DFT results

According to SG4, the (001) surface of NbNiAs [Pnma] (10.8 Å film) has a work function of 3.93 eV.
At the r2SCAN+rVV10 level, a K dopant on a Ba site (K_Ba) (site 1 of 2) in six-layer hexagonal BaO3Ru (1 out of 6) shows a density of states N(E) averaged over approximately EF ± 0.4 eV of 0.637 states/eV per atom.
At the SevenNet-l3i5 (machine-learned potential) level, a HfIn6Ti5(001) slab [Immm] (19.0 Å thick film) shows a surface energy of 1.09 J m-2.
At the HSE06 level, a BaO3Ti(001) slab [P21/m] (18.9 Å thick film) shows a surface energy of 0.38 J m-2.
According to PBEsol, Ge substituting for Bi in Ca4BiTe2I [I4/mmm] (1 in 4) (remark: doubtful) has a total magnetic moment per cell of 0.248 Bohr magnetons and a max. atomic spin moment ms of 0.082 Bohr magnetons.
According to OFR2, O11PbTa2V2 [R-3m] has a V/N of 15.0 Å³ per atom.
At the rigid-ion Morse (force field) level, ordered Sn0.25Si0.75O2 [P3] shows a highest zone-center phonon frequency of the computed cell of 1082 cm⁻¹.
According to rev-vdW-DF2, Bi3GaS3Se3 [Pm] has an electron effective mass of 0.37 m_e.
At the PBEsol level, a Sb dopant on a Co site (Sb_Co) in L21 Co2FeGa (1 out of 16) shows a density of states N(E) averaged over approximately EF ± 0.4 eV of 0.664 states/eV per atom, a spin polarization P close to the Fermi level of -40.83 %, a total magnetic moment per cell of 40.59 Bohr magnetons and a max. atomic spin moment ms of 2.812 Bohr magnetons.
According to HISS, an OTi3Zn2(001) slab [P4132] (8.4 Å thick film) (remark: doubtful: it includes the strain energy of another functional's geometry) has a surface energy of 2.02 J m-2.
At the PBEsol level, GaIn2Pd2 [Cm] shows a V/N of 18.6 Å³ per atom.
According to MACE-MPA-0 (machine-learned potential), C3CrMoW [P3m1] has a formation energy per atom of 0.00 eV atom⁻¹.
According to LDA, a neutral Y-site vacancy (V_Y) in Cu3ScY2 [P4/mmm] (24 atoms per supercell) has a density of states N(E) averaged over approximately EF ± 0.4 eV of 0.821 states/eV per atom.
At the HSE06 level, Ba3Ni2O6 [I4/mmm] shows a computed bandgap energy of 0.00 eV.
At the r2SCAN+SOC level, AgCl6Cs2Ir [Fm-3m] shows an electron effective mass of 0.44 m_e.
According to TM, AuMg3Zn8 [R3m] has a density of states N(E) averaged over approximately EF ± 0.4 eV of 0.250 states/eV per atom.
At the HSE06 level, the (010) surface of Sr3Al2Si2 [Immm] (11.9 Å film) (remark: doubtful: it includes the strain energy of another functional's geometry) shows a surface energy of 0.87 J m-2.
At the LDA level, the (010) surface of SnBiSe3 [P21/m] (6.0 Å film) shows a work function of 5.11 eV.
At the r2SCAN+D3(BJ) level, a two-dimensional (2D) nanosheet of ordered NiTe0.5Se1.5 [R-3m] (1-layer-thick film) shows a work function of 4.84 eV.
At the PBEsol level, a neutral Al-site vacancy (V_Al) (next to 1 N) in Al3AsN2 [P63mc] (48-atom supercell, elemental reference states) shows a defect formation enthalpy ΔHf of -1.65 eV.
According to PBEsol, AgSn4Se5 [I4/m] has a bulk modulus B0 of 61 GPa.
At the HSE06 level, neutral antisite Os on the Li sublattice (Os_Li) (6-fold site) in H6Li4Os [R-3c] (44 atoms per supercell) shows a computed max. energy gap near EF of 1.223 eV, a computed E_gap (HOMO-LUMO) of 0.963 eV, a total magnetic moment per cell of 1 Bohr magnetons and a max. atomic spin moment ms of 0.630 Bohr magnetons.
At the HSE06 level, a neutral Sc-site vacancy (V_Sc) (4-fold site) in CoRuSc6 [I4/mmm] (32 atoms per supercell) shows a density of states N(E) averaged over approximately EF ± 0.4 eV of 0.546 states/eV per atom, a spin polarization P close to the Fermi level of 48.22 % and a max. atomic spin moment ms of 1.598 Bohr magnetons.
At the HSE06 level, a GaPt3Sc4(11-20) slab [R-3m] (4.6 Å thick film) (remark: doubtful: it includes the strain energy of another functional's geometry) shows a surface energy of 1.23 J m-2.